crystal	space group	system	functional	remark	result
tetragonal KNaPdH4	I-4m2	-	WC	doubtful	direction-averaged hole mass mh (harmonic mean) 3.066 m₀
orthorhombic Ga4As3Sb	Pmm2	-	r²SCAN	-	direction-averaged hole mass mh (harmonic mean) 0.086 m₀
monoclinic Zr2MoWO10	Cm	-	r²SCAN	-	direction-averaged hole mass mh (harmonic mean) 1.888 m₀
trigonal Sn2SeS3	P-3m1	-	LDA	-	direction-averaged hole mass mh (harmonic mean) 0.655 m₀
monoclinic SiGe3C2O4	C2	-	optB88-vdW	doubtful	direction-averaged hole mass mh (harmonic mean) 0.786 m₀
orthorhombic GaTeCl	Pnnm	ultrathin sheet, number of layers: 1	SCAN	-	direction-averaged hole mass mh (harmonic mean) 0.295 m₀
monoclinic MgCd7S4Te2Se2	Pm	-	PBEsol	-	direction-averaged hole mass mh (harmonic mean) 0.219 m₀; Cd4S2TeSe–Mg4S2TeSe mixing energy (Pm endmembers as reference) -1.876 meV atom⁻¹
orthorhombic Ca2Cd2SbAsI2	Fmm2	-	MS2	doubtful	direction-averaged hole mass mh (harmonic mean) 1.661 m₀
cubic Mg3ZnTe4	P-43m	-	RPBE	-	direction-averaged hole mass mh (harmonic mean) 0.372 m₀; ZnTe–MgTe mixing energy (F-43m endmembers as reference) 10.86 meV atom⁻¹
Hf3ZrS8	-	sheet	PBEsol	-	direction-averaged hole mass mh (harmonic mean) 0.246 m₀
orthorhombic SiP2	Pbam	ultrathin sheet, number of layers: 1	r2SCAN+D3(BJ)	-	direction-averaged hole mass mh (harmonic mean) 1.765 m₀
monoclinic Sn2Ge2Se3Te	Pm	ultrathin sheet, number of layers: 1	rev-vdW-DF2	-	direction-averaged hole mass mh (harmonic mean) 0.157 m₀
hexagonal BN	P-6m2	ultrathin sheet, 3 ML	rev-vdW-DF2	-	direction-averaged hole mass mh (harmonic mean) 1.270 m₀
brucite MgH2O2	-	ultrathin sheet, number of layers: 1	PBEsol+D3	-	direction-averaged hole mass mh (harmonic mean) 1.076 m₀
rhombohedral Bi2InGaO6	R3	-	PBE	-	direction-averaged hole mass mh (harmonic mean) 1.347 m₀; Γ-point frequency of the computational cell's topmost phonon branch 536.5 cm⁻¹; BiInO3–BiGaO3 mixing energy (R32 endmembers as reference) -2.925 meV atom⁻¹; G_Hill 47.14 GPa; VRH-averaged elastic modulus E 126.1 GPa
tetragonal BaSrHfTiO6	I-4	-	LDA+U	doubtful	direction-averaged hole mass mh (harmonic mean) 1.273 m₀
monoclinic In3Ga3Se4Te2	Cm	ultrathin sheet, number of layers: 1	revTPSS	-	direction-averaged hole mass mh (harmonic mean) 0.271 m₀
monoclinic Na2LiCo3O6	C2/m	-	PBE	doubtful	direction-averaged hole mass mh (harmonic mean) 4.481 m₀
Li2TaNbO6	R3	-	r²SCAN	-	direction-averaged hole mass mh (harmonic mean) 1.995 m₀
trigonal ZrAsBr	P3m1	ultrathin sheet, 2 ML	PBE+D3(BJ)	doubtful	direction-averaged hole mass mh (harmonic mean) 0.883 m₀
monoclinic Y2TaNbO8	C2	-	revTPSS	-	direction-averaged hole mass mh (harmonic mean) 1.760 m₀
monoclinic In5Ga2AlP8	Pm	-	PBEsol	-	direction-averaged hole mass mh (harmonic mean) 0.174 m₀
tetragonal PbZnO2	P4mm	ultrathin sheet, 2 ML	LDA	-	direction-averaged hole mass mh (harmonic mean) 0.543 m₀
monoclinic Y2Sc3InAl2N8	Pm	-	PBEsol	-	direction-averaged hole mass mh (harmonic mean) 0.490 m₀; YSc2AlN4–YIn2AlN4 mixing energy (R3m endmembers as reference) 14.87 meV atom⁻¹